Simulation summary

Crystal  Symmetry  Case  Theory  Remark  Result  measured
orthorhombic lanthanum aluminum oxide (LaAlO3)  Imma  temperature: 300  Boltzmann equation in r²SCAN  -  mean lattice thermal conductivity in r2SCAN at 300 K 10.6 W/(m K)  LaAlO3 (R-3c): thermal conductivity 0.32 W/(cm K) (single crystal, substrate at superconducting YBCO bolometer operating temperature)
tetragonal ytterbium ruthenium silicide YbRu2Si2  I4/mmm  -  DFT-PBEsol  -  volume 16.2 Å³/atom  -
tetragonal calcium ruthenium rhodium phosphide CaRuRhP2  P4/nmm  -  DFT-r2SCAN  the magnetic order is undecided  largest atomic moment 0.31 μB; magnetisation 0.06 T; size of the spin polarisation at Fermi level 29 %; lead of parallel spins over the best other order 0.0 meV per magnetic atom  -
hexagonal europium ytterbium tin chloride EuYbSnCl6  P-6  -  r²SCAN+rVV10, calibrated  -  isomer shift of ¹¹⁹Sn 4.42 mm/s  -
cubic intermetallic LiCePd6  Fm-3m  -  PBEsol with the coupling to phonons  -  Sommerfeld coefficient γ 16.40 mJ/(mol K²)  -
triclinic Li3ICl6  P-1  -  DFT-HSE06  -  calculated band gap 3.28 eV  -
hexagonal sodium strontium antimonide NaSrSb  P-62m  -  DFT-r2SCAN  -  density 4.03 g/cm³; energy above competing phases -75 meV/atom; cohesive energy 2.84 eV/atom  -
Hf2Ni  I4/mcm  -  phonons alone in PBEsol, at 300 K  -  mean free path of electrons at 300 K 2.1 nm  -
monoclinic zinc tungsten oxide (ZnWO4)  C2/m  no spin  DFT-r2SCAN  -  formation energy -2.11 eV/atom  ZnWO4 (sanmartinite, P2/c): formation enthalpy -294.6 kcal/mol (298 K)
rhombohedral bismuth niobium sulfide BiNbS2  R3m  -  DFT-r2SCAN  -  spin polarisation of the current, negative for the minority spin 0.0 %; lowest plasma frequency of any direction 0.77 eV; highest plasma frequency of any direction 6.14 eV; resistivity times mean free path 20.4 10⁻¹⁶ Ω m²; resistivity times mean free path, along the best axis 13.9 10⁻¹⁶ Ω m²; resistivity times mean free path, along the worst axis 293.4 10⁻¹⁶ Ω m²  -
monoclinic intermetallic Y5Ru2  C2/c  -  DFT-PBE  -  volume 26.1 Å³/atom  -
TeO2  P-421m  -  G0W0 from r²SCAN (with r²SCAN's spin-orbit coupling added)  -  calculated least direct gap by G0W0 with spin-orbit coupling 5.37 eV; calculated excess of the least direct gap over the band gap by G0W0 with spin-orbit coupling 0.91 eV  -
orthorhombic cesium copper zirconium sulfide CsCuZrS3  Cmcm  -  DFT-r2SCAN  -  magnetic moment 0.00 μB/atom  -
cubic lithium iridium antimonide LiIr2Sb  Fm-3m  element: Sb  PBEsol, harmonic  -  lowest optical phonon at Γ (negative if imaginary) by PBEsol 134 cm⁻¹; highest phonon at Γ without the LO shift by PBEsol 415 cm⁻¹; lowest phonon among the waves that double the cell (negative if imaginary) by PBEsol 74 cm⁻¹; most imaginary phonon (negative, or 0 if there is none) by PBEsol 0 cm⁻¹; top of the phonon spectrum by PBEsol 427 cm⁻¹; mean phonon frequency by PBEsol 205 cm⁻¹  -
triclinic Sb4Br3  P-1  -  r²SCAN+D4  -  formation energy -0.34 eV/atom  -
cubic scandium indium oxide Sc3InO  Pm-3m  -  PBEsol, Reuss's bound at 300 K  -  Reuss bulk modulus at 300 K by PBEsol 102 GPa  -
monoclinic mercury tantalum chloride Hg4TaCl6  C2/m  -  r²SCAN+rVV10  -  formation energy -1.03 eV/atom  -
AgBr  P-3m1  -  vdW-DF-cx  -  density 5.79 g/cm³; energy above competing phases 44 meV/atom  AgBr (rock-salt, Fm-3m): density 6.473 g/cm³
Ra2TiO4  Cmcm  -  DFT-r2SCAN  -  electronic permittivity by r2SCAN 4.56  -
tetragonal silver iron selenide AgFeSe2  P-4m2  -  r²SCANh  -  band gap by r2SCANh 1.18 eV; excess of the least direct gap over the band gap by r2SCANh 0.19 eV  AgFeSe2 (phase not stated): band gap 0.23 eV
tetragonal intermetallic BaIn2Pb2  I4/mmm  -  DFT-PBEsol  -  magnetic moment 0.00 μB/atom  -
tetragonal CaGeN  P4/nmm  wavelength: 550, thickness: 20  r²SCAN+rVV10  -  yellowness b* 20; chroma C* 20; share of sunlight that a flat surface absorbs 40 %; share of daylight that a film 20 nm thick passes 60 %; width of the hyperbolic range of photon energy 2.04 eV  -
trigonal Y2MgSbPo2  P-3m1  -  r²SCAN+rVV10  -  volume 30.0 Å³/atom  -
cubic ammonium chloride (NH4Cl)  P-43m  -  r²SCAN+rVV10  -  calculated band gap 5.78 eV  -